We ran DFT (PBEsol) on Ag2Sc4BiAsSe4 (C222) (remark: doubtful) and found that its ⟨ε_∞⟩ is 8.581 and its directionally averaged long-wavelength refractive index is 2.929. We ran GFN1-xTB (tight binding) on ordered Ga0.25Al0.75As0.75Sb0.25 (P3m1) (+2.4% biaxial strain in the (0001) plane) (remark: without LO-TO splitting) and found that its ω_max(Γ) is 377 cm⁻¹. When ZrWS4 (P2/m) is calculated with HSE06+D3(BJ) (remark: without LO-TO splitting), the ω_max(Γ) is 399 cm⁻¹. When VCo2Zn (P4/mmm) is calculated with hybrid DFT (HSE06), the D(E) averaged from about 0.2 eV below to about 0.2 eV above E_F is 0.581 states/eV per atom and the ⟨v_F⟩ is 2.947 10⁵ m/s.